First-principles data

intermetallic Ag<sub>7</sub>Al<sub>3</sub> (P-1), (100) face, 7.8-Å-thick slab / GGA-PBEsol / computed band gap: 0.0 eV
Si<sub>2</sub>GeO<sub>6</sub> (C2) / HSE06 / computed band gap: 6.8 eV
strontium ruthenium hydride Sr<sub>2</sub>RuH<sub>6</sub> (Fm-3m) / r²SCAN / computed band gap: 2.6 eV
intermetallic FeCo<sub>5</sub>Al<sub>4</sub>, (110)-cut slab, thickness ~8 Å, Sn replacing the outermost Al atoms / vdW-DF2 / computed band gap: 0.0 eV
intermetallic LaAuGaAl<sub>2</sub> (Imm2), (100) face, 6.5-Å-thick slab / HSE06 / computed band gap: 0.0 eV
intermetallic Ag<sub>8</sub>Cu (P-31m) / HSE03 / computed band gap: 0.0 eV
yttrium palladium germanide Y<sub>2</sub>PdGe (P2<sub>1</sub>/m), (110) face, 10.0-Å-thick slab / HSE06 / computed band gap: 0.0 eV
NaC (Immm), (010) surface, 10.8 Å film / HSE12 / computed band gap: 5.0 eV
Ca2YGa6 (P6/mmm), (10-10) surface, 12.7 Å film / HSE12s / computed band gap: 0.0 eV
tungsten ruthenium selenide W<sub>2</sub>RuSe<sub>4</sub> (P-1), (001) face, 13.4-Å-thick slab / HSE06 / computed band gap: 1.1 eV
HfCr<sub>3</sub>C<sub>2</sub>N<sub>2</sub> (P-1) / r2SCAN+rVV10 / computed band gap: 0.0 eV
La2AsN (P4/mmm) / HSE06 / computed band gap: 0.0 eV
GdNiO3 (Pnma), (100) surface, 8.2 Å film / HSE06 (remark: doubtful: the result may owe much to the strain of another method's geometry) / computed band gap: 0.6 eV
YIn6 (P4/nbm), (100) surface, 9.8 Å film / GGA-PBEsol / computed band gap: 0.0 eV
potassium copper oxide KCuO<sub>2</sub> (Cmcm), (100) face, 4.5-Å-thick slab / r²SCAN / computed band gap: 1.3 eV
Ti3Ir (Immm), (010) surface, 4.4 Å film / r²SCAN / computed band gap: 0.0 eV [measured: bulk Ti3Ir (A15, Pm-3n): band gap = 0 eV (a metal, no gap)]